{"formula": "trigonal HfTaSe3Te", "sg": "P3m1, trigonal", "xc": "vdW-DF-cx", "electronic DOS in a window of about ±0.4 eV centered on the Fermi energy [states/eV per atom]": 0.375}
{"formula": "monoclinic CoNi2AuN", "sg": "P2/m, monoclinic", "case": "C replacing N (CN), 1 in every 6 substituted", "xc": "DFT (PBEsol)", "substitutional energy [eV]": 0.79}